the reaction TaF5* + H* → TaF4* + HF* on Si-terminated TaSi2(10-12) was studied in rev-vdW-DF2 (remark: this method missed its lab check; the barrier may be too low, as DFT didn't follow the whole path), where its activation energy Ea (reference: reactants adsorbed separately) equals 1.61 eV. the MoF* + H* → Mo* + HF* step on the Si-terminated (112) facet of tetragonal MoSi₂ was studied in RPBE//rev-vdW-DF2 (remark: the saddle is only one stage's, and another may be higher; DFT didn't follow the whole path; the top lies below the separated reactants or products), where its activation energy Ea (reference: reactants adsorbed separately) equals 1.99 eV. the reaction CH3C(CH)CHC(C)CH2* + O* → CH3C(C)CHC(C)CH2* + OH* on Ru(10-15) was studied in rev-vdW-DF2 (remark: this method missed its lab check; a much lower path may exist), where its activation energy Ea (reference: reactants adsorbed separately) equals 1.88 eV. Within rev-vdW-DF2, the reaction 2 NH* → NH2* + N* on Hf/N-terminated HfN(100) (remark: this method missed its lab check; the program warned about an electronic state; a lower minimum lies just before the saddle) is found to have an activation energy Ea (reference: reactants adsorbed separately) of 0.72 eV. the reaction acac* + CH3CH2OH* → Hacac* + CH3CH2O* on Ir(111) (Hacac: acetylacetone (enol), acac: acetylacetonate) was studied in rev-vdW-DF2 (remark: this method missed its lab check; the saddle is only one stage's, and another may be higher; DFT didn't follow the whole path; the top lies below the separated reactants or products), where its activation energy Ea (reference: reactants adsorbed separately) equals -0.09 eV. the reaction Ti(N(CH3)2)2* + H* → Ti(N(CH3)2)* + HN(CH3)2* on Al-terminated γ-TiAl(110) was studied in rev-vdW-DF2 (remark: this method missed its lab check; the saddle is only one stage's, and another may be higher; DFT didn't follow the whole path), where its activation energy Ea (reference: reactants adsorbed separately) equals 1.72 eV. Within r²SCAN+rVV10//rev-vdW-DF2, the reaction (Cp)* + O* → cyclo[CCHCHCHCH]* + OH* on Rh(211) (remark: the same calculation in rev-vdW-DF2 missed its lab check; the slab's lower magnetic state isn't used) is found to have an activation energy Ea (reference: reactants adsorbed separately) of 1.21 eV. Within RPBE//rev-vdW-DF2, the reaction Mo(N(CH3)2)4* + O* → Mo(CH3NCH2)(N(CH3)2)3* + OH* on Mo(110) precovered with 9.1 O per nm² (1.75 nm² cell) is found to have an activation energy Ea (reference: reactants adsorbed separately) of 1.29 eV. Within rev-vdW-DF2, the reaction Ni(EtCp)* + H* → Ni* + EtCpH* on Ni-terminated δ-Ni2Si(100) (axes b < a < c) (EtCpH: 1-ethylcyclopentadiene) (remark: this method missed its lab check; the saddle is only one stage's, and another may be higher; DFT didn't follow the whole path) is found to have an activation energy Ea (reference: reactants adsorbed separately) of 0.74 eV. the conversion of adsorbed Nb(CH₃)₃Cl₂ and adsorbed SiI₃ into adsorbed Nb(CH₃)₃Cl and adsorbed SiClI₃ on Si-terminated NbSi₂(10-12) was studied in rev-vdW-DF2 (remark: this method missed its lab check; only an estimate, as no saddle converged), where its activation energy Ea (reference: reactants adsorbed separately) equals 1.34 eV. Within optB88-vdW//rev-vdW-DF2, the step in which adsorbed CH₃CH(CH₂)NCHCNC(CH₂)CH₂ and adsorbed O react to give adsorbed CH₃CH(CH)NCHCNC(CH₂)CH₂ and adsorbed OH on Ni(111) (remark: the same calculation in rev-vdW-DF2 missed its lab check) is found to have an activation energy Ea (reference: reactants adsorbed separately) of 1.19 eV. Within rev-vdW-DF2, the reaction Al(CH3CH(CH2)CH3)3Cl* + RhCl2* → Al(CH3CH(CH2)CH3)2Cl* + Rh(CH3CH(CH2)CH3)Cl2* on Al/Rh-terminated RhAl(110) (remark: this method missed its lab check; a much lower path may exist; further bonds break past the saddle) is found to have an activation energy Ea (reference: reactants adsorbed separately) of 1.21 eV. the step in which adsorbed HCOOH and adsorbed I react to give adsorbed HCOO and adsorbed HI on Cu(111) was studied in RPBE//rev-vdW-DF2 (remark: the top lies below the separated reactants or products), where its activation energy Ea (reference: reactants adsorbed separately) equals 1.15 eV. Within rev-vdW-DF2, PtCl₂(CO)₂_ads + SiI₃_ads → PtCl(CO)₂_ads + SiClI₃_ads over PtSi(011) with Si termination (cell axes b < a < c) (remark: this method missed its lab check; a pose with a barely broken bond is lower; the path may rise further; only an estimate, as no saddle converged; the top lies below the separated reactants or products) is found to have an activation energy Ea (reference: reactants adsorbed separately) of -0.21 eV. Within rev-vdW-DF2, the conversion of adsorbed TaBr₅ and adsorbed AlCl₂ into adsorbed TaBr₄ and adsorbed AlBrCl₂ on Al-terminated Al₃Ta(110) (remark: this method missed its lab check; further bonds break past the saddle; the top lies below the separated reactants or products) is found to have an activation energy Ea (reference: reactants adsorbed separately) of -0.02 eV. Within rev-vdW-DF2, the reaction Mo(N(CH3)2)4* + H* → Mo(N(CH3)2)3* + HN(CH3)2* on Si-terminated Mo3Si(110) (remark: this method missed its lab check; an adsorbed state has a lower form, perhaps behind a barrier; the program warned about an electronic state; only an estimate, as no saddle converged) is found to have an activation energy Ea (reference: reactants adsorbed separately) of 1.11 eV.